## Cu₂FeO₇Rh₃ in R3m
r2SCAN+U results
remark: the magnetic order is undecided
magnetization M: 0.00 μB/atom

## nickel rhodite (NiRh₂O₄) in Imma
r2SCAN+U results
magnetization M: 0.00 μB/atom

## Br₄Cs₂NTa in P4mm
HSEsol results
magnetization M: 0.00 μB/atom

## NiPSb in Cc
r2SCAN results
magnetization M: 0.00 μB/atom

## O₁₅PdTe₇ in P1
HSE06+D3 results
magnetization M: 0.00 μB/atom

## Mg₄O₅Sn in I4/m
r2SCAN+rVV10 results
magnetization M: 0.00 μB/atom

## WAsO4 in Pmm2
r2SCAN+rVV10 results
magnetization M: 0.06 μB/atom

## Ba2BiBr in R-3m
r2SCAN+rVV10 results
magnetization M: 0.00 μB/atom

## CrMn₃Nb₁₂ in Fm-3
r2SCAN results
magnetization M: 0.46 μB/atom

## AlMnSi in Fdd2
r2SCAN results
magnetization M: 0.00 μB/atom

## O₆SnZr₂ in P2₁/c
r2SCAN+rVV10 results
magnetization M: 0.00 μB/atom

## PrZn3MnN4 in P-42m
r2SCAN results
remark: 4f moments left out
magnetization M: 0.44 μB/atom